Calculated properties

When neutral antisite Ca on the Sb sublattice (CaSb) in Ca2Pt3Sb [R-3m] (supercell size: 24 atoms, reference: pure elements) is calculated with r²SCAN, the ΔEf is 1.4 eV. We ran GGA-PBEsol on a neutral N interstitial in LaPdTl [P31m] (27-atom cell, from the pure elements) and found that its ΔEf is -0.6 eV. When a neutral Te interstitial in KInTe2 [I4/mcm] (32-atom cell, from the pure elements) is calculated with r²SCAN, the ΔEf is 1.5 eV. When a neutral Si vacancy (VSi) (next to 8 Mo and 2 Si) in Mo9NiSi6 [C2] (supercell size: 32 atoms, reference: pure elements) is calculated with r2SCAN+rVV10, the ΔEf is 2.4 eV. We ran r²SCAN on a neutral N vacancy (VN) in ordered Hf0.5Zr0.5N [P-6m2] (supercell size: 48 atoms, reference: pure elements) and found that its ΔEf is 3.7 eV. When a neutral S vacancy (VS) (site 4 of 8) in ordered Hg0.25Zn0.75S [R3m] (supercell size: 48 atoms, reference: pure elements) is calculated with LDA (remark: doubtful: it includes the strain energy of another functional's geometry), the ΔEf is 4.6 eV. We ran HSE on a neutral F vacancy in BaV2F6 [P-31m] (27-atom cell, from the pure elements) (remark: not the ground state; doubtful: it includes the strain energy of another functional's geometry) and found that its ΔEf is 6.1 eV. When a neutral Ti vacancy (VTi) in Ti6NO [R-3] (supercell size: 32 atoms, reference: pure elements) is calculated with GGA-PBEsol, the ΔEf is 3.4 eV. We ran MACE-MPA-0 (machine-learned potential) on a neutral Ni vacancy (VNi) in Ta2Rh5Ni [Pbam] (supercell size: 32 atoms, reference: pure elements) and found that its ΔEf is 2.4 eV. We ran HSE on a neutral Mg vacancy (VMg) in Mg2Pt5Au [Pbam] (supercell size: 32 atoms, reference: pure elements) (remark: doubtful: it includes the strain energy of another functional's geometry) and found that its ΔEf is 3.7 eV. We ran HSE on a neutral Se vacancy (VSe) (site 3 of 3) in Zn6SSe5 [Pmm2] (supercell size: 24 atoms, reference: pure elements) and found that its ΔEf is 3.9 eV. When a neutral B interstitial (B(i)) in Ni6InSn [P-6m2] (supercell size: 24 atoms, reference: pure elements) is calculated with mBEEF (remark: doubtful: it includes the strain energy of another functional's geometry), the ΔEf is -0.5 eV. We ran r²SCAN on neutral antisite In on the Na sublattice (InNa) (site 1 of 2) in Na2InBiI6 [R3] (supercell size: 40 atoms, reference: pure elements) and found that its ΔEf is 2.1 eV. We ran WC on a neutral Li-on-Cd antisite in RbLiCdS2 [I-4m2] (25-atom cell, from the pure elements) (remark: doubtful: it includes the strain energy of another functional's geometry) and found that its ΔEf is 0.3 eV. We ran MACE-MPA-0 (machine-learned potential) on neutral antisite Ge on the Rh sublattice (GeRh) (site 2 of 3) in Sr2MgRh4Ge3 [P-4m2] (supercell size: 30 atoms, reference: pure elements) and found that its ΔEf is 1.6 eV. We ran AM05 on a neutral Ge vacancy (site 1 of 3) in YNi6Ge6 [P-31m] (39-atom cell, from the pure elements) (remark: doubtful: it includes the strain energy of another functional's geometry) and found that its ΔEf is 1.9 eV. When a neutral Co vacancy (VCo) in CoNi2Sb [P4/mmm] (supercell size: 32 atoms, reference: pure elements) is calculated with r2SCAN+rVV10, the ΔEf is 0.2 eV. We ran PBEsol+D3(BJ) on a neutral Cs vacancy in Cs2LuAgCl6 [Fm-3m] (40-atom cell, from the pure elements) (remark: doubtful: it includes the strain energy of another functional's geometry) and found that its ΔEf is 5.3 eV. We ran MACE-MPA-0 (machine-learned potential) on a neutral Nb vacancy (VNb) (site 3 of 3) in TiNb5Mo6 [Immm] (supercell size: 24 atoms, reference: pure elements) and found that its ΔEf is 4.3 eV. We ran SevenNet-0 (machine-learned potential) on a neutral Zr vacancy (VZr) (site 1 of 3) in Zr6TiC7 [R-3m] (supercell size: 42 atoms, reference: pure elements) and found that its ΔEf is 7.6 eV. We ran mBEEF on neutral antisite Mo on the Nb sublattice (Mo(Nb)) (next to 4 Mo and 4 Nb) in Nb2VMo [F-43m] (supercell size: 32 atoms, reference: pure elements) (remark: doubtful: it includes the strain energy of another functional's geometry) and found that its ΔEf is -0.2 eV. When a neutral Mn vacancy (4-fold site) in Mn7CdO12 [Im-3] (40-atom cell, from the pure elements) is calculated with r²SCAN, the ΔEf is 4.9 eV. When a neutral Xe interstitial (Xe(i)) in SrPtTeO6 [P312] (supercell size: 27 atoms, reference: pure elements) is calculated with PET-MAD-S 1.6 (machine-learned potential), the ΔEf is 5.7 eV. We ran AM05 on neutral antisite Ni on the Cu sublattice (NiCu) in Ni3CuO [Pm-3m] (supercell size: 40 atoms, reference: pure elements) (remark: doubtful: it includes the strain energy of another functional's geometry) and found that its ΔEf is 0.6 eV. When a neutral N vacancy (VN) (site 6 of 6) in Ga5AlN6 [Pm] (supercell size: 24 atoms, reference: pure elements) is calculated with HSE (remark: doubtful: it includes the strain energy of another functional's geometry), the ΔEf is 3.9 eV. We ran r²SCAN on a neutral Se vacancy (VSe) (site 3 of 3) in Cd7Se5Te2 [I-4m2] (supercell size: 28 atoms, reference: pure elements) and found that its ΔEf is 2.7 eV. When a neutral Sb vacancy (VSb) (site 1 of 2) in Y4Sb3S [Cmmm] (supercell size: 32 atoms, reference: pure elements) is calculated with GGA-PBEsol, the ΔEf is 3.2 eV. When a neutral Co-on-Ni antisite in LaCoNi [P-6m2] (24-atom cell, from the pure elements) is calculated with MACE-MPA-0 (machine-learned potential), the ΔEf is 0.3 eV. We ran r2SCAN+D3(BJ)-ATM+SOC on a neutral Ta vacancy (VTa) (site 1 of 2) in Ta2MoAlN2 [P4/nmm] (supercell size: 48 atoms, reference: pure elements) (remark: doubtful: it includes the strain energy of another functional's geometry) and found that its ΔEf is 2.8 eV. When neutral antisite Ti on the Nb sublattice (TiNb) in TiNbCSn [P-3m1] (supercell size: 32 atoms, reference: pure elements) is calculated with PET-OMat-S (machine-learned potential), the ΔEf is -0.6 eV. When a neutral As vacancy (VAs) (site 4 of 7) in In3Ga3AlAs7 [P1] (supercell size: 28 atoms, reference: pure elements) is calculated with GGA-PBEsol, the ΔEf is 2.7 eV. When neutral antisite Al on the As sublattice (AlAs) (site 3 of 7) in ordered Ga0.875Al0.125As0.875Sb0.125 [R3m] (supercell size: 48 atoms, reference: pure elements) is calculated with r2SCAN+D4 (remark: doubtful: it includes the strain energy of another functional's geometry), the ΔEf is 3.7 eV.